Cu2PdSiS4 (space group I-42m)
functional: r2SCAN meta-GGA
width of the energy range where the principal components of Re ε differ in sign: 0.00 eV
average imaginary part of the interband relative permittivity (800–2500 nm): 16

CaMg6Si2 (space group P4/mmm)
functional: r2SCAN meta-GGA
width of the energy range where the principal components of Re ε differ in sign: 0.00 eV
average imaginary part of the interband relative permittivity (800–2500 nm): 31

Sc5Pt6Sn (space group Immm)
functional: r2SCAN meta-GGA
width of the energy range where the principal components of Re ε differ in sign: 0.00 eV
average imaginary part of the interband relative permittivity (800–2500 nm): 46

Ni6IrZn5 (space group Immm)
functional: r2SCAN meta-GGA
width of the energy range where the principal components of Re ε differ in sign: 0.00 eV
average imaginary part of the interband relative permittivity (800–2500 nm): 58

Ba2CuAu6Ga (space group R-3m)
functional: r2SCAN meta-GGA
width of the energy range where the principal components of Re ε differ in sign: 0.00 eV
average imaginary part of the interband relative permittivity (800–2500 nm): 26

Y2Pt9Al16 (space group Immm)
functional: r2SCAN meta-GGA
width of the energy range where the principal components of Re ε differ in sign: 0.00 eV
average imaginary part of the interband relative permittivity (800–2500 nm): 35

Ta14WMo (space group P4/mmm)
functional: r2SCAN meta-GGA
width of the energy range where the principal components of Re ε differ in sign: 0.00 eV
average imaginary part of the interband relative permittivity (800–2500 nm): 12

Li4PdCd (space group Cmcm)
functional: r2SCAN meta-GGA
width of the energy range where the principal components of Re ε differ in sign: 0.00 eV
average imaginary part of the interband relative permittivity (800–2500 nm): 21

Mg4PdCu2 (space group R-3m)
functional: r2SCAN meta-GGA
width of the energy range where the principal components of Re ε differ in sign: 0.00 eV
average imaginary part of the interband relative permittivity (800–2500 nm): 39

Y6Mg5In (space group Cmmm)
functional: r2SCAN meta-GGA
width of the energy range where the principal components of Re ε differ in sign: 0.00 eV
average imaginary part of the interband relative permittivity (800–2500 nm): 20

Y3RhIr2Zn2Sn (space group Amm2)
functional: r2SCAN meta-GGA
width of the energy range where the principal components of Re ε differ in sign: 0.00 eV
average imaginary part of the interband relative permittivity (800–2500 nm): 46

Y2AgAl (space group Pmma)
functional: r2SCAN meta-GGA
width of the energy range where the principal components of Re ε differ in sign: 0.00 eV
average imaginary part of the interband relative permittivity (800–2500 nm): 28